First-principles data

| Crystal | Case | Functional | Remark | Result |
|---|---|---|---|---|
| step in which adsorbed WF$_6$ and adsorbed Si react to give adsorbed WF$_5$ and adsorbed SiF on W(110) | - | optB88-vdW//rev-vdW-DF2 | this method puts whole depositions too far uphill; an adsorbed state has a lower form, perhaps behind a barrier | reaction energy (each species adsorbed separately) -2.15 eV |
| Ti(NH$_2$)F(ads) → Ti(NH)F(ads) + H(ads) on TiN(100) with mixed N/Ti termination | - | rev-vdW-DF2 | this method puts whole depositions too far uphill | reaction energy (each species adsorbed separately) 0.72 eV |
| step in which adsorbed CH$_2$C(O)NC and adsorbed O react to give adsorbed CHC(O)NC and adsorbed OH on Ru(10$\bar{1}$5) | - | rev-vdW-DF2 | not checked against measurements | reaction energy (each species adsorbed separately) 0.60 eV |
| hydroxylated m-ZrO$_2$($\bar{1}$11) with 4.5 bridging OH/nm² | reaction O-H* + Ru(EtCp)2 → O-Ru(EtCp)* + EtCpH (Ru(EtCp)2 = bis(ethylcyclopentadienyl)ruthenium) at a full inhibitor layer of aniline (bound by aniline + OH* → C6H6N* + H2O; 2.3 per nm²), 1.33 nm² supercell | rev-vdW-DF2//r²SCAN+rVV10 | not checked against measurements | reaction energy (from the separated reactants to the separated products) 1.42 eV |
| amorphous Ta$_2$O$_5$ with 4.7 OH per 100 Å² of surface | reaction O-H* + MoO2Br2 → O-MoO2Br* + HBr, 1.27 nm² supercell | r²SCAN+rVV10 | not checked against measurements; one patch of a glass that a learned potential made; the product isn't quite the equation's; the slab has a lower form | reaction energy (from the separated reactants to the adsorbed products) -1.16 eV; reaction energy (from the separated reactants to the separated products) -0.88 eV |
| amorphous hydrogenated silicon nitride (SiN:H) with 20 atomic percent hydrogen (simulation cell Si$_{44}$N$_{62}$H$_{26}$) | reaction Si-H + CH3OH → Si-OCH3 + H2 of one molecule with one Si-H bond, for a single site chosen for its low-energy transition state, bond length 1.48 Å, the Si under attack bound to 1 H and 3 N and the departing H to 1 Si | r²SCAN on r²SCAN+rVV10 geometries | the same calculation in r2SCAN+rVV10 missed its lab check on reaction energies; the glass is a bond-switching model | reaction energy (from the free gas and the empty glass, with the by-product removed to the gas, negative if favourable) -1.16 eV |
| clean RuO$_2$(110) | etch step HBr(g) → Br (on 1 Ru) + H (on 1 O) (HBr splitting its H-Br bond, starting over Ru and O), 1.18 nm² surface cell | r²SCAN+rVV10 | not checked against measurements; r2SCAN+rVV10's magnetism here may be an artefact | reaction energy (from the separated reactants to the product) -2.36 eV |
| the reaction Ta(NH3)Cl4* → Ta(NH3)Cl3* + Cl* on N-terminated ε-TaN(10-11) | - | optB88-vdW//rev-vdW-DF2 | this method puts whole depositions too far uphill | reaction energy (each species adsorbed separately) -1.05 eV |
| SiICH3* → SiCH3* + I* on the Si-terminated NbSi2(10-12) surface | - | r²SCAN+rVV10//rev-vdW-DF2 | not checked against measurements | reaction energy (each species adsorbed separately) -1.05 eV |
| N(CH$_3$)$_3$ loss from AlH$_2$(N(CH$_3$)$_3$)* to give AlH$_2$* + N(CH$_3$)$_3$* on molybdenum (110) | - | r²SCAN+rVV10//rev-vdW-DF2 | this method puts whole depositions too far uphill | reaction energy (each species adsorbed separately) 0.54 eV |
| clean Si(001)-(2×1) surface with one P substituted just below the reaction site | reaction BH3(g) → BH2* + H* (dissociative adsorption) at the two atoms of one dimer (bare Si and bare Si), 2.36 nm² surface cell | rev-vdW-DF2//r²SCAN+rVV10 | not checked against measurements | reaction energy (from the separated reactants to the product) -1.91 eV |
| otherwise unpassivated Si(001)-(2×1) | reaction GeH3* → GeH2* + H* (decomposition of an adsorbed fragment; the group's H moves to a surface Si atom that is three or more bonds from its site, and its Ge atom bonds to a surface Si atom that is two bonds from its site) at the two atoms of one dimer (Si-GeH3 and Ge-H), 2.36 nm² surface cell | r²SCAN+rVV10 | not checked against measurements; a bare dimer is flat rather than buckled in some state | reaction energy (to the product, at the best site found) -1.04 eV |
| amorphous SiO$_2$ with 4.1 OH per 100 Å² of surface | reaction [C4H10O2Si]H* + HfCp(NMe2)3 → [C4H10O2Si]Hf(C5H5)(NMe2)2* + HNMe2 (HfCp(NMe2)3 = (cyclopentadienyl)tris(dimethylamido)hafnium) at a full inhibitor layer of butyltrihydroxysilane (bound by Si(nBu)(OH)3 + H* → SiC4H11O2* + H2O; 2.8 per nm²), 1.45 nm² supercell | r²SCAN+rVV10 | not checked against measurements; one patch of a glass that a learned potential made; the slab has a lower form | reaction energy (from the separated reactants to the adsorbed products) -1.76 eV; reaction energy (from the separated reactants to the separated products) -1.16 eV |
| step in which adsorbed CH$_2$CC(O)CCHCHC and adsorbed O react to give adsorbed CHCC(O)CCHCHC and adsorbed OH on Ir(111) | - | r²SCAN+rVV10//rev-vdW-DF2 | not checked against measurements | reaction energy (each species adsorbed separately) 0.01 eV |
| a-MoO$_3$ with 4.1 OH/nm² (Mo native oxide model) | reaction O-H* + Mo(cht)(CO)3 → O-Mo(CO)3(cht·H)* (Mo(cht)(CO)3 = tricarbonyl(cycloheptatriene)molybdenum), 1.46 nm² supercell | r²SCAN+rVV10 | not checked against measurements; one patch of a glass that a learned potential made | reaction energy (from the separated reactants to the adsorbed products, with the surface annealed) -1.20 eV |
| otherwise bare Si(001)-(2×1) strained +3.0% in plane | reaction PH2* → PH* + H* (decomposition of an adsorbed fragment; the group's H moves to a surface Si atom that is two bonds from its site, and its P atom bonds to a surface Si atom that is two bonds from its site) at the two atoms of one dimer (Si-PH2 and Si-H), 2.51 nm² surface cell | rev-vdW-DF2//r²SCAN+rVV10 | not checked against measurements; a bare dimer is flat rather than buckled in some state; a structure isn't fully relaxed; its electronic state is in doubt; on this stretched face a flat dimer may be lower | reaction energy -0.12 eV |
| reaction Ru(dmbd)* → Ru(CH3C(CH2)C(CH2)CH2)* + H* on Al-terminated RuAl(100) | dmbd: 2,3-dimethylbutadiene | rev-vdW-DF2 | this method puts whole depositions too far uphill | reaction energy (each species adsorbed separately) 0.44 eV |
| dissociation of adsorbed Rh(cyclo[C(CH$_2$)CHCHCHCH]) into Rh* and cyclo[C(CH$_2$)CHCHCHCH]* on Rh(111) | - | optB88-vdW//rev-vdW-DF2 | this method puts whole depositions too far uphill | reaction energy (each species adsorbed separately) -0.03 eV |
| Ge(100)-(2×1) surface with every surface dimer terminated by one Cl per atom | etch step (*Ge)2(*GeCl)GeCl + H(g) → (*Ge)(*GeCl)GeHCl + *Ge• (H• breaking the Ge-Ge back bond), 1.28 nm² surface cell | HSE06-D3(BJ)//r²SCAN+rVV10 with a ωB97M-V cluster correction | not checked against measurements; its electronic state is in doubt | reaction energy (from the separated reactants to the product) -1.01 eV |
| reaction Al(N(CH3)2)(dmap)* → Al(N(CH3)2)* + dmap* on Al-terminated θ-CuAl2(001) | dmap: 1-dimethylamino-2-propoxide | rev-vdW-DF2 | this method puts whole depositions too far uphill | reaction energy (each species adsorbed separately) 0.08 eV |
| the reaction AlI2* → AlI* + I* on Al-terminated Al3Ti(110) | - | optB88-vdW//rev-vdW-DF2 | this method puts whole depositions too far uphill | reaction energy (each species adsorbed separately) 0.29 eV |
| reaction cyclo[CCHCHCHCH]* → cyclo[CCCHCHCH]* + H* on Ni/Si-terminated NiSi(111) precovered with 13.0 Si per nm² | surface cell area 1.16 nm² | RPBE//rev-vdW-DF2 | not checked against measurements | reaction energy (each species adsorbed separately) -0.40 eV |
| AlFI$_2$(ads) → AlFI(ads) + I(ads) on NiAl(110) with mixed Al/Ni termination | - | RPBE//rev-vdW-DF2 | this method puts whole depositions too far uphill; a bond is so stretched that an adsorbate may be little more than its pieces | reaction energy (each species adsorbed separately) -0.14 eV |
| dissociation of surface-bound cyclo[C(CH$_2$CH$_3$)CH$_2$CH$_2$CH$_2$CH] into cyclo[C(CH$_2$CH$_3$)CH$_2$CH$_2$CHCH]* and H* on NiSi$_2$(111) terminated by Si | - | rev-vdW-DF2 | not checked against measurements | reaction energy (each species adsorbed separately) 0.08 eV |
| formation of Mo(NH)Cl* and HCl* from Mo(HCl)(NH)Cl* on the Mo/N-terminated (001) facet of β-phase Mo$_2$N | - | optB88-vdW//rev-vdW-DF2 | this method puts whole depositions too far uphill | reaction energy (each species adsorbed separately) -0.09 eV |
| elementary step TiH(CH$_3$)Cl$_2$* + H* ⟶ Ti(CH$_3$)Cl$_2$* + H$_2$* on Al-terminated γ-phase TiAl(110) | - | optB88-vdW//rev-vdW-DF2 | this method puts whole depositions too far uphill | reaction energy (each species adsorbed separately) 1.08 eV |
| otherwise clean 2×1-reconstructed Si(001) with one C atom at the closest like top site that shares no bond with the site | reaction H* + H* → H2(g) (recombinative desorption) at the two atoms of one dimer (Si-H and Si-H), 2.36 nm² surface cell | rev-vdW-DF2//r²SCAN+rVV10 | not checked against measurements | reaction energy (to the separated products) 1.86 eV; reaction energy (to the adsorbed products, before desorption) 1.79 eV; desorption energy of the gaseous product 0.06 eV |
| a-Si$_3$N$_4$ surface bearing 4.3 NH$_2$ groups and 4.3 NH groups per nm² | reaction N-H* + SnCl4 → N-SnCl3* + HCl, 1.16 nm² supercell | HSE06-D3(BJ)//r²SCAN+rVV10 | not checked against measurements; its edge-sharing tetrahedra may be unusually reactive; one patch of a glass that a learned potential made; the slab has a lower form | reaction energy (from the separated reactants to the adsorbed products) -0.99 eV; reaction energy (from the separated reactants to the separated products) -0.55 eV; desorption energy of the gaseous product 0.44 eV |
| reaction NiCp2* + H* → Ni(Cp)* + CpH* on Ni-terminated δ-Ni2Si(100) (axes b < a < c) | - | r²SCAN+rVV10//rev-vdW-DF2 | this method puts whole depositions too far uphill | reaction energy (each species adsorbed separately) -2.92 eV |
| dissociation of Al(CH$_3$CH(CH$_2$)CH$_3$)3Cl* into Al(CH$_3$CH(CH$_2$)CH$_3$)2Cl* and CH$_3$CH(CH$_2$)CH$_3$* on Al/Sc-terminated Al$_3$Sc(111) | - | r²SCAN+rVV10//rev-vdW-DF2 | this method puts whole depositions too far uphill | reaction energy (each species adsorbed separately) -0.85 eV |
| the reaction Co(tmeda)* → Co(CH3N(CH2)CH2CH2N(CH3)CH3)* + H* on Al/Co-terminated CoAl(110) | tmeda: tetramethylethylenediamine | RPBE//rev-vdW-DF2 | this method puts whole depositions too far uphill; may include the slab's own magnetism | reaction energy (each species adsorbed separately) 0.40 eV |
| surface reaction cyclo[C(CH$_2$CH$_3$)(SiH)CHCHCHCH](ads) → EtCp(ads) + SiH(ads) on Si-terminated IrSi(011) (b < a < c setting) | - | optB88-vdW//rev-vdW-DF2 | not checked against measurements | reaction energy (each species adsorbed separately) 0.13 eV |